{"compound": "trigonal KMnSbI6", "space_group": "P312", "system": "(11-20) slab, t_film = 7.6 Å", "method": "HSE06 hybrid DFT", "magnetization M [Bohr magnetons per atom]": 0.56}
{"compound": "rhombohedral V3RuTe6", "space_group": "R-3", "method": "DFT (PBEsol)", "remark": "not the ground state", "magnetization M [Bohr magnetons per atom]": 0.51}
{"compound": "tetragonal MnCo3Ga4", "space_group": "P4/mmm", "system": "(1 1 0) slab, t_film = 3.9 Å", "method": "r2SCAN meta-GGA", "magnetization M [Bohr magnetons per atom]": 1.02}
{"compound": "Mn4Co8Al2SnSi", "space_group": "C2/m", "method": "DFT-LDA", "magnetization M [Bohr magnetons per atom]": 1.13}
{"compound": "CoPt2O6", "space_group": "P-31m", "system": "(10-11) surface, 12.0 Å film", "method": "HISS", "magnetization M [Bohr magnetons per atom]": 0.44}
{"compound": "monoclinic La2ScTiO6", "space_group": "P2_1/c", "system": "(0 1 0) slab, t_film = 8.5 Å", "method": "HSEsol", "magnetization M [Bohr magnetons per atom]": 0.10}
{"compound": "monoclinic SnV2S6", "space_group": "C2/m", "method": "r2SCAN+D3(BJ)", "magnetization M [Bohr magnetons per atom]": 0.22}
{"compound": "CoV", "system": "(110) thin film, around 10 angstroms thick, outermost cobalt swapped out for ruthenium", "method": "r2SCAN meta-GGA", "magnetization M [Bohr magnetons per atom]": 0.65}
{"compound": "CsVSe2", "space_group": "C2/c", "method": "HSEsol", "magnetization M [Bohr magnetons per atom]": 0.50}
{"compound": "monoclinic TaCrMo4C4", "space_group": "P2/m", "method": "BLYP", "magnetization M [Bohr magnetons per atom]": 0.12}
{"compound": "triclinic V2AgO6", "space_group": "P-1", "system": "(1 0 0) slab, t_film = 10.4 Å", "method": "PBEsol+U", "remark": "doubtful", "magnetization M [Bohr magnetons per atom]": 0.07}
{"compound": "orthorhombic InMnF3", "space_group": "Ama2", "system": "(1 0 0) slab, t_film = 6.1 Å", "method": "DFT (PBEsol)", "remark": "not the ground state", "magnetization M [Bohr magnetons per atom]": 1.00}